Simulation summary

Crystal & Symmetry & Theory & Result \\
\hline
Au$_2$PtPd$_2$Mn$_2$ & C2/m & r2SCAN+SOC & magnetic anisotropy constant 1.74 MJ/m³; magnetic anisotropy energy 0.59 meV per magnetic atom \\
Ti2Sb & P4/nmm & r2SCAN+SOC & magnetic anisotropy constant 0.22 MJ/m³; magnetic anisotropy energy 0.078 meV per magnetic atom \\
Mn$_2$HfSiC & Cmcm & r2SCAN+SOC & magnetic anisotropy constant 0.12 MJ/m³; magnetic anisotropy energy 0.024 meV per magnetic atom \\
HfMn2Pt9 & P4/mmm & r2SCAN+SOC & magnetic anisotropy constant 0.46 MJ/m³; magnetic anisotropy energy 0.26 meV per magnetic atom \\
Li3RuO4 & P2/c & r2SCAN+SOC & magnetic anisotropy constant 0.18 MJ/m³; magnetic anisotropy energy 0.078 meV per magnetic atom \\
Rh$_9$FeCr$_2$ & P4/mmm & r2SCAN+SOC & magnetic anisotropy constant -0.52 MJ/m³; magnetic anisotropy energy -0.18 meV per magnetic atom \\
GaRhNiV & I$\bar{4}$m2 & r2SCAN+SOC & magnetic anisotropy constant 0.37 MJ/m³; magnetic anisotropy energy 0.12 meV per magnetic atom; magnetic anisotropy field 4.1 T; magnetic hardness parameter 2.98; bound on the energy product 10 kJ/m³ \\
Co$_3$MgSc$_4$ & P4/mmm & r2SCAN+SOC & magnetic anisotropy constant -0.032 MJ/m³; magnetic anisotropy energy -0.0094 meV per magnetic atom \\